Crystal  Space group  Method  E_form [eV atom⁻¹]
Hg1 Te2 Zn1  P6_3mc  vdW-DF2  -0.3